Computed values

When a suspended (111)-oriented film, 1.78 nm in thickness, of iridium (Ir) [Fm3̄m, cubic] (8 layers of atoms, upper face decorated with ordered oxygen adatoms (7.8 nm⁻²), J ∥ [101̄], T = 300 K) is calculated with PBEsol on rescaled r2SCAN geometries (remark: not checked against measurements), the ballistic conductance per width G/W at -0.2 eV relative to the Fermi level is 33.1 G₀/nm, the ballistic conductance per width G/W at -0.1 eV relative to the Fermi level is 32.2 G₀/nm, the ballistic conductance per width G/W at +0.1 eV relative to the Fermi level is 31.6 G₀/nm and the ballistic conductance per width G/W at +0.2 eV relative to the Fermi level is 31.3 G₀/nm.